- MgGa2Te4 (I-4): HSE06 with spin–orbit coupling undoped Seebeck coefficient (a, 900 K) -190 μV/K, undoped Seebeck coefficient (c, 900 K) -110 μV/K
- terbium palladium arsenide TbPdAs (Pnma, No. 62): r²SCAN with spin–orbit coupling (remark: The undoped crystal's own electrons and holes change the coefficient by 10 μV/K or more up to 10¹⁹ per cm³ at 300 K, up to 10²⁰ at 600 K and up to 10²⁰ at 900 K, and the second set's often at heavier doping and lower temperature too. Those values, of which some even have their sign reversed, hang on the overlap, and on giving electrons and holes the same relaxation time. r2SCAN can close a real gap. In the DFT code and without spin-orbit coupling, HSE06 gives these bands no gap) undoped Seebeck coefficient (a, 300 K) 63 μV/K, undoped Seebeck coefficient (a, 600 K) -27 μV/K, undoped Seebeck coefficient (a, 900 K) -62 μV/K, undoped Seebeck coefficient (b, 300 K) 31 μV/K, undoped Seebeck coefficient (b, 600 K) 26 μV/K, undoped Seebeck coefficient (b, 900 K) 16 μV/K
- kawazulite (Bi2Te2Se): HSE06 with spin–orbit coupling undoped Seebeck coefficient (300 K) -63 μV/K, undoped Seebeck coefficient (600 K) -34 μV/K, undoped Seebeck coefficient (900 K) -25 μV/K
- YVO2(SeO3)2 (Aem2, No. 39): r²SCAN with spin–orbit coupling undoped Seebeck coefficient (a, 900 K) 380 μV/K, undoped Seebeck coefficient (b, 900 K) -318 μV/K, undoped Seebeck coefficient (c, 900 K) 921 μV/K
- zirconium nickel aluminum antimonide Zr2Ni2AlSb (I-42d, No. 122): HSE06 with spin–orbit coupling undoped Seebeck coefficient (600 K) -378 μV/K, undoped Seebeck coefficient (900 K) -299 μV/K
- delafossite CuInO2: r²SCAN with spin–orbit coupling (remark: The undoped crystal's own electrons and holes change the coefficient by 10 μV/K or more up to 10¹⁹ per cm³ at 600 K and up to 10²⁰ at 900 K, and the second set's often at heavier doping and lower temperature too. Those values, of which some even have their sign reversed, hang on the gap, and on giving electrons and holes the same relaxation time. r2SCAN usually makes a gap too narrow. HSE06 gives these bands a gap of 1.68 eV) undoped Seebeck coefficient (600 K) -324 μV/K, undoped Seebeck coefficient (900 K) -212 μV/K
- strontium indium arsenide SrInAs (Pnma, No. 62): HSE06 with spin–orbit coupling undoped Seebeck coefficient (300 K) -6 μV/K, undoped Seebeck coefficient (600 K) -3 μV/K, undoped Seebeck coefficient (900 K) 0 μV/K
- bismuth ruthenium telluride BiRuTe (P21/c, No. 14): HSE06 with spin–orbit coupling undoped Seebeck coefficient (best conducting, 600 K) 180 μV/K, undoped Seebeck coefficient (best conducting, 900 K) 166 μV/K, undoped Seebeck coefficient (second, 600 K) -26 μV/K, undoped Seebeck coefficient (second, 900 K) 18 μV/K, undoped Seebeck coefficient (third, 600 K) 222 μV/K, undoped Seebeck coefficient (third, 900 K) 119 μV/K
- Ag2GeO3 (Cmc21, No. 36): r²SCAN with spin–orbit coupling (remark: The undoped crystal's own electrons and holes change the coefficient by 10 μV/K or more up to 10¹⁸ per cm³ at 300 K, up to 10²⁰ at 600 K and up to 10²⁰ at 900 K, and the second set's often at heavier doping and lower temperature too. Those values, of which some even have their sign reversed, hang on the gap, and on giving electrons and holes the same relaxation time. r2SCAN usually makes a gap too narrow. HSE06 gives these bands a gap of 1.18 eV) undoped Seebeck coefficient (a, 300 K) -180 μV/K, undoped Seebeck coefficient (a, 600 K) -102 μV/K, undoped Seebeck coefficient (a, 900 K) -85 μV/K, undoped Seebeck coefficient (b, 300 K) -388 μV/K, undoped Seebeck coefficient (b, 600 K) -235 μV/K, undoped Seebeck coefficient (b, 900 K) -188 μV/K
- PrP5 (P21/m): HSE06 hybrid DFT undoped Seebeck coefficient (third, 300 K) 176 μV/K, undoped Seebeck coefficient (third, 600 K) 61 μV/K, undoped Seebeck coefficient (third, 900 K) 20 μV/K
- Ag3SnP7 (P21/m): HSE06 with spin–orbit coupling undoped Seebeck coefficient (600 K) -209 μV/K, undoped Seebeck coefficient (900 K) -127 μV/K
- CuNbS3 (Pnma): r²SCAN with spin–orbit coupling (remark: The undoped crystal's own electrons and holes change the coefficient by 10 μV/K or more up to 10¹⁹ per cm³ at 600 K and up to 10²⁰ at 900 K, and the second set's often at heavier doping and lower temperature too. Those values hang on the gap, and on giving electrons and holes the same relaxation time. r2SCAN usually makes a gap too narrow. HSE06 gives these bands a gap of 1.01 eV) undoped Seebeck coefficient (a, 300 K) 507 μV/K, undoped Seebeck coefficient (a, 600 K) 324 μV/K, undoped Seebeck coefficient (a, 900 K) 250 μV/K, undoped Seebeck coefficient (b, 300 K) -142 μV/K, undoped Seebeck coefficient (b, 600 K) -91 μV/K, undoped Seebeck coefficient (b, 900 K) -68 μV/K
- Cu3VTe3Se (R3m, No. 160): r²SCAN with spin–orbit coupling (remark: The undoped crystal's own electrons and holes change the coefficient by 10 μV/K or more up to 10¹⁸ per cm³ at 600 K and up to 10¹⁹ at 900 K, and the second set's often at heavier doping and lower temperature too. Those values hang on the gap, and on giving electrons and holes the same relaxation time. r2SCAN usually makes a gap too narrow. HSE06 gives these bands a gap of 1.03 eV) undoped Seebeck coefficient (600 K) 357 μV/K, undoped Seebeck coefficient (900 K) 270 μV/K
- anti-CdCl2-type Cs2O: r²SCAN with spin–orbit coupling undoped Seebeck coefficient (a, 900 K) -772 μV/K, undoped Seebeck coefficient (c, 900 K) -842 μV/K
- Sn3TeSeS (P21/m, No. 11): HSE06 with spin–orbit coupling undoped Seebeck coefficient (300 K) -169 μV/K, undoped Seebeck coefficient (600 K) -180 μV/K, undoped Seebeck coefficient (900 K) -166 μV/K
- C12H2AgBr2N4 (P-1): r²SCAN with spin–orbit coupling (remark: The undoped crystal's own electrons and holes change the coefficient by 10 μV/K or more up to 10¹⁸ per cm³ at 300 K, up to 10²⁰ at 600 K and up to 10²⁰ at 900 K, and the second set's often at heavier doping and lower temperature too. Those values hang on the gap, and on giving electrons and holes the same relaxation time. r2SCAN usually makes a gap too narrow. HSE06 gives these bands a gap of 0.55 eV) undoped Seebeck coefficient (third, 300 K) -202 μV/K, undoped Seebeck coefficient (third, 600 K) -78 μV/K, undoped Seebeck coefficient (third, 900 K) -35 μV/K